Within PBE, TiRuRhCo (Pmmm) is found to have a density of states within about 0.4 eV of the Fermi level of 1.141 states/eV per atom.
Within PBE+D3, an isolated sheet of Bi2Se3 (double layer, interlayer rotation 180°, Se at the Bi top site) is found to have an ionization potential of 5.68 eV.